An O atom (bonded to 4 Ga; to 3 Ga without the defect; 3.19 Å from the defect) at an O vacancy (charge 0; the missing O was bonded to 2 Ga; nearest metals Ga at 1.6 Å, Ga at 1.7 Å, Ga at 2.6 Å, In at 3.3 Å and In at 3.5 Å) in indium gallium oxide (amorphous, 1 In per 2 Ga) was studied in DFT (r2SCAN) (remark: such values missed their lab check; a learned potential made the glass), where its oxygen-17 quadrupolar coupling C_Q equals -3.99 MHz and its quadrupolar asymmetry equals 0.73. Within DFT (r2SCAN), a pair made of silicon at the hafnium position and tungsten at the hafnium position in HfO4Zr in Pc (polar orthorhombic phase, Hf and Zr in alternate (001) planes, charge +2) is found to have a Bader charge on a single O atom at 2.9 Å from the defect centre, the higher of 2 distinct values there of -1.29 e, an average Bader charge of 2 O atoms 3.2 Å from the defect center of -1.25 e, a Bader charge of one O atom 3.4 Å from the defect center of -1.28 e, a Bader charge of one O atom 3.6 Å from the defect center of -1.47 e, a Bader charge of one O atom 3.8 Å from the defect center of -1.18 e and a Bader charge of one O atom 4.2 Å from the defect center of -1.30 e.